DFT results

[PBEsol] PbPdTi (100) (Pnma): γ_surf = 1.32 J m⁻²